Calculated properties

formula  symmetry  system  theory  remark  isotropic hyperfine coupling constant a_iso of ⁹⁵Mo [MHz]  molybdenum-95 axial hyperfine coupling b (A∥ = a + 2b) [MHz]
3C-carborundum  No. 216  point defect Mo_Si, 3C polytype, charge 0, spin 1, about Td symmetry, nucleus: Mo with 4 C at 2.03 Å, part of the defect and with the most spin  PBEsol on HSE06 geometries  transition-metal guests' couplings missed their lab check; the orbital term is left out, and may be large  36.2  0.00
argutite (germanium oxide)  -  point defect Mo_Ge, charge 0, spin 1, about D2h symmetry, nucleus: Mo with 6 O at 1.97 to 1.99 Å, part of the defect and with the most spin  DFT-HSE06  transition-metal guests' couplings missed their lab check; the orbital term is left out, and may be large  75.5  -14.1
β-gallia  -  point defect Mo_Ga, charge 0, spin 3/2, on the Ga site with 6 O at a mean 2.00 Å, about Cs symmetry, nucleus: Mo with 6 O at 2.06 to 2.13 Å, part of the defect and with the most spin  DFT-HSE06  transition-metal guests' couplings missed their lab check; the orbital term is left out, and may be large  88.4  1.15